Calculated properties

| crystal | case | method | remark | ΔE_rxn for the ligand-uptake step [eV] |
|---|---|---|---|---|
| α-AlF3(01-12) at its fivefold site | reaction Al(CH3COO)* + F* + CH3COOH(g) → Al(CH3COO)2* + HF(g) at a top Al atom (originally bonded to 5 F), 1.92 nm² cell | rev-vdW-DF2//r²SCAN+rVV10 | not checked against measurements; a state may be metastable | 0.17 |